Computed values

Re2Ta in #139
functional: PET-OMat-S (machine-learned potential)
arithmetic mean of the Voigt and Reuss shear moduli: 133.7 GPa
VRH-averaged elastic modulus E: 347.6 GPa
elastic constant C11: 454.4 GPa
elastic constant C12: 213.4 GPa
elastic constant C13: 204.8 GPa
elastic constant C33: 453.4 GPa

SnCa2TeO6 in #12
functional: SevenNet-l3i5 (machine-learned potential)
arithmetic mean of the Voigt and Reuss shear moduli: 54.32 GPa
VRH-averaged elastic modulus E: 143.6 GPa
isotropic Poisson ratio (VRH): 0.321
polycrystalline longitudinal sound velocity: 6.355 km/s
shear sound speed (polycrystalline): 3.260 km/s
θD^el: 454.1 K

RbI in #194, at 1 GPa, starting from the P63/mmc structure
functional: DFT (PBEsol)
arithmetic mean of the Voigt and Reuss shear moduli: 4.96 GPa
VRH-averaged elastic modulus E: 13.48 GPa
elastic constant C11: 17.98 GPa
elastic constant C12: 14.36 GPa
elastic constant C13: 13.54 GPa
experiment: RbI (Fm-3m) at ambient pressure: shear modulus 5 GPa; RbI (NaCl structure, Fm-3m) at ambient pressure: Young's modulus 13.04 GPa (polycrystal, 298 K, Voigt-Reuss-Hill average of single-crystal constants, from single-crystal elastic constants)

MnBr2 in #166
functional: DFT-LDA
remark: not the ground state
arithmetic mean of the Voigt and Reuss shear moduli: 12.67 GPa
VRH-averaged elastic modulus E: 33.02 GPa
elastic constant C11: 66.73 GPa
elastic constant C12: 23.24 GPa
elastic constant C13: 14.19 GPa
elastic constant C33: 32.93 GPa

SnTi2BaO6 in #123
functional: MACE-MPA-0+D3(BJ) (machine-learned potential)
arithmetic mean of the Voigt and Reuss shear moduli: 86.54 GPa
VRH-averaged elastic modulus E: 224.0 GPa
elastic constant C11: 292.3 GPa
elastic constant C12: 123.8 GPa
elastic constant C13: 121.7 GPa
elastic constant C33: 316.6 GPa

Ni3Pt4Co in #99
functional: PET-OMat-S (machine-learned potential)
arithmetic mean of the Voigt and Reuss shear moduli: 79.09 GPa
VRH-averaged elastic modulus E: 210.0 GPa
elastic constant C11: 278.6 GPa
elastic constant C12: 173.7 GPa
elastic constant C13: 165.1 GPa
elastic constant C33: 264.3 GPa

Ni3Co4VSi4 in #6
functional: PET-OMat-S (machine-learned potential)
arithmetic mean of the Voigt and Reuss shear moduli: 65.61 GPa
VRH-averaged elastic modulus E: 177.5 GPa

ScYAl2O6 in P-3m1
functional: SevenNet-0 (machine-learned potential)
arithmetic mean of the Voigt and Reuss shear moduli: 85.53 GPa
VRH-averaged elastic modulus E: 221.6 GPa
elastic constant C11: 260.2 GPa
elastic constant C12: 129.8 GPa
elastic constant C13: 140.4 GPa
elastic constant C33: 287.4 GPa

TcW3 in #223
functional: MACE-MPA-0 (machine-learned potential)
arithmetic mean of the Voigt and Reuss shear moduli: 111.0 GPa
VRH-averaged elastic modulus E: 301.5 GPa
elastic constant C11: 583.6 GPa
elastic constant C12: 239.4 GPa
elastic constant C44: 82.15 GPa
isotropic Poisson ratio (VRH): 0.358

Al2TaTi in #47
functional: SevenNet-l3i5 (machine-learned potential)
arithmetic mean of the Voigt and Reuss shear moduli: 30.91 GPa
VRH-averaged elastic modulus E: 86.18 GPa
isotropic Poisson ratio (VRH): 0.394
polycrystalline longitudinal sound velocity: 4.985 km/s
shear sound speed (polycrystalline): 2.086 km/s
θD^el: 275.8 K

RuNb2C in #194
functional: PET-OMat-S (machine-learned potential)
arithmetic mean of the Voigt and Reuss shear moduli: 90.11 GPa
VRH-averaged elastic modulus E: 239.3 GPa
elastic constant C11: 379.6 GPa
elastic constant C12: 141.8 GPa
elastic constant C13: 159.0 GPa
elastic constant C33: 409.6 GPa

LiPt7 in Fm-3m
functional: GFN1-xTB (tight binding)
arithmetic mean of the Voigt and Reuss shear moduli: 24.81 GPa
VRH-averaged elastic modulus E: 71.10 GPa
elastic constant C11: 212.7 GPa
elastic constant C12: 158.7 GPa
elastic constant C44: 23.46 GPa
isotropic Poisson ratio (VRH): 0.433

BN in P-6m2
functional: rVV10
arithmetic mean of the Voigt and Reuss shear moduli: 92.24 GPa
VRH-averaged elastic modulus E: 226.5 GPa
elastic constant C11: 858.6 GPa
elastic constant C12: 200.4 GPa
elastic constant C13: -1.15 GPa
experiment: BN (cubic (c-BN), F-43m): shear modulus 405 GPa; BN (α, P63/mmc): Young's modulus 33.73 GPa (ceramic, 298 K, hot-pressed, perpendicular to pressing direction)

TiZrMn2O6 in #146
functional: PET-OMat-S (machine-learned potential)
arithmetic mean of the Voigt and Reuss shear moduli: 55.31 GPa
VRH-averaged elastic modulus E: 146.9 GPa
elastic constant C11: 265.0 GPa
elastic constant C12: 139.7 GPa
elastic constant C13: 82.76 GPa
elastic constant C33: 184.2 GPa

PdNi3Ge4 in Pm
functional: SevenNet-0 (machine-learned potential)
arithmetic mean of the Voigt and Reuss shear moduli: 27.67 GPa
VRH-averaged elastic modulus E: 77.64 GPa
isotropic Poisson ratio (VRH): 0.403
polycrystalline longitudinal sound velocity: 4.534 km/s
shear sound speed (polycrystalline): 1.829 km/s
θD^el: 253.6 K

CuPt-ordered InGaAs2 in R3m
functional: DFT (PBE)
remark: doubtful
arithmetic mean of the Voigt and Reuss shear moduli: 29.78 GPa
VRH-averaged elastic modulus E: 75.27 GPa
isotropic Poisson ratio (VRH): 0.264
empirically estimated Vickers hardness: 4.496 GPa
polycrystalline longitudinal sound velocity: 4.225 km/s
shear sound speed (polycrystalline): 2.393 km/s